At the r2SCAN+rVV10 level, CsPbBiBr6 (No. 4) shows an E_form of -1.20 eV per atom.

According to HSEsol, BaHgSe2 (No. 26) has an E_form of -1.35 eV per atom.

At the r2SCAN level, ordered Cs0.2K0.8Br (No. 71) shows an E_form of -1.98 eV per atom.

According to r2SCAN, Ga2SiSe4 (I222) has an E_form of -0.50 eV per atom.

At the r2SCAN level, AgNiF3 (No. 63) shows an E_form of -1.83 eV per atom.

According to r2SCAN+rVV10, FeRhReO6 (No. 113) has an E_form of -1.53 eV per atom.

At the r2SCAN+rVV10 level, TlLuF6 (P-6m2) shows an E_form of -3.17 eV per atom.

According to r2SCAN, NaMn3Te4 (R-3m) has an E_form of -0.64 eV per atom.

At the r2SCAN level, La2GdN3 (No. 164) shows an E_form of -1.58 eV per atom.

According to r2SCAN, Be11SiB2C4 (No. 115) has an E_form of -0.16 eV per atom.

According to r2SCAN+rVV10, RbBePO4 (No. 173) has an E_form of -2.71 eV per atom.

According to PBE, Rb2CuTaSe4 (No. 70) has an E_form of -0.98 eV per atom.